{"compound": "fluorinated α-Al2O3(0001), with 15.3 bridging F per nm², then modified (O replaced by 2 F: 0.7 per nm²)", "system": "recoil ejection of F from the surface, F recoil perpendicular to and away from the surface, outermost site, 1 F–Al surface bond, cell area 1.37 nm², 0 K", "method": "r²SCAN", "length of its F-Al bond to the surface (before the kick) [Å]": 1.63, "Bader charge of the kicked F (before the kick) [e]": -0.83, "mean Bader charge of the Al bonded to it (before the kick) [e]": 2.53}